reactant complex of the gas-phase oxidative addition Ru(PhEt) + HI → RuH(PhEt)I, triplet; PhEt: ethylbenzene | r2SCAN-D4//ωB97X-D3(BJ) (ωB97X-V for some structures) (remark: not checked against measurements) | relative enthalpy ΔH at 298 K (isolated reactants taken as zero): -89.7 kJ mol⁻¹
reactant complex of the gas-phase reaction Ru(C2H5)Cp(CO)2 + Si(OH)(CH3)(OSiH3)2 → Ru(OSi(CH3)(OSiH3)2)Cp(CO)2 + C2H6, singlet; second reactant: a molecular model of a silanol beside a methyl; surface modeled: a low-k organosilicate | PBE0-D3(BJ)//ωB97X-D3(BJ) (remark: not checked against measurements) | relative enthalpy ΔH at 298 K (isolated reactants taken as zero): -28.6 kJ mol⁻¹
reactant complex of the gas-phase reaction SiCl(CH3)3 + Si(O)(OSiH3)2 → Si(CH3)3(OSiCl(OSiH3)2), singlet; second reactant: a molecular model of a silanone, which is an Si=O; surface modeled: silica | ωB97M-V//ωB97X-D3(BJ) (remark: not checked against measurements) | relative enthalpy ΔH at 298 K (isolated reactants taken as zero): -63.2 kJ mol⁻¹
post-reaction complex of the silylation InCl3 + Si2H6 → In(SiH3)Cl2 + SiH3Cl in the gas phase, spin singlet | ωB97M-V//ωB97X-D3(BJ) (remark: not checked against measurements) | relative enthalpy ΔH at 298 K (isolated reactants taken as zero): -74.2 kJ mol⁻¹